{"compound": "(100) C1 Pb3 Si2 surface", "space_group": "I4̄m2", "system": "thickness t = 4.1 Å", "method": "PW91", "DOS within ~0.2 eV of E_F [states/eV per atom]": 0.163}
{"compound": "Ca1 Ga2", "system": "(101̄0) thin film, ≈8 Å thick, Ga → Sn substitution at the outermost Ga sites", "method": "PBEsol+D3(BJ)", "work function [eV]": 4.58}
{"compound": "F4 Mg1 Sr1", "space_group": "Cmc2₁", "method": "PBE+D3(BJ)", "remark": "doubtful: it includes the strain energy of another functional's geometry", "formation energy [eV/atom]": -3.78}
{"compound": "TiSiN2O", "space_group": "Cc", "system": "neutral O vacancy, 30-atom cell, from the pure elements", "method": "SevenNet-0+D3(BJ) (machine-learned potential)", "defect formation energy [eV]": 6.03}
{"compound": "Ge1 Pd1 Pt1 Si1", "space_group": "Pmn2₁", "method": "MACE-MPA-0 (machine-learned potential)", "formation energy [eV/atom]": -0.56}
{"compound": "Hf2TeSe3", "space_group": "P-3m1", "method": "PBE+D3(BJ)", "average volume per atom [Å^3/atom]": 25.5}
{"compound": "Co2 Cu1", "space_group": "P2/m", "method": "DFT-PBEsol", "smallest interatomic separation [Å]": 2.434}
{"compound": "Hf1 O6 Si1 Sr2", "space_group": "Fm3̄m", "method": "DFT-r2SCAN", "average volume per atom [Å^3/atom]": 11.6}
{"compound": "(112̄0) Pb1 Se2 Sn1 surface", "space_group": "R3̄m", "system": "thickness t = 4.3 Å", "method": "revTPSS", "remark": "doubtful: it includes the strain energy of another functional's geometry", "E_surf [J/m2]": 0.20}
{"compound": "Ge2 S1 Se1", "space_group": "R3m", "system": "Cu incorporated on the Ge sublattice (site 1 of 2), 12.5% Cu doping", "method": "DFT (LDA)", "calculated energy separation between the highest filled and lowest empty states [eV]": 0.000}
{"compound": "S8 Sn2 Ti1 Zr1", "space_group": "C2/m", "method": "DFT-PBEsol", "mean interatomic distance between tin and its 6 nearest neighbouring atoms [Å]": 2.573, "mean interatomic distance between zirconium and its 6 nearest neighbouring atoms [Å]": 2.558}
{"compound": "(010) cotunnite SrF₂ surface", "system": "thickness t = 5.7 Å", "method": "DFT (LDA)", "remark": "doubtful: it includes the strain energy of another functional's geometry", "E_surf [J/m2]": 0.95, "observed": "SrF2 (fluorite, Fm-3m): surface energy = 0.356 J/m² (controlled cleavage)"}
{"compound": "Au2PbP2", "space_group": "Cmcm", "system": "S substituting for P, 1 in 12", "method": "r²SCAN+rVV10", "DOS within ~0.4 eV of E_F [states/eV per atom]": 0.323}
{"compound": "Mo1 N4 Nb1 Ti2", "space_group": "P3m1", "system": "neutral N vacancy (next to 6 Ti), cell size N_atoms = 32", "method": "DFT-PBE", "DOS within ~0.4 eV of E_F [states/eV per atom]": 0.549}
{"compound": "HfZr5N4", "space_group": "Pm", "method": "DFT-r2SCAN", "DOS within ~0.4 eV of E_F [states/eV per atom]": 0.413, "E_mix (ref. Hf₃N₂ and Zr₃N₂, both R3̄m) [meV/atom]": -0.226}
{"compound": "Nb1 S4 W1", "space_group": "P3̄m1", "system": "In incorporated on the W sublattice, 16.7% In doping", "method": "PBE+D3(BJ)", "remark": "doubtful", "DOS within ~0.4 eV of E_F [states/eV per atom]": 0.451}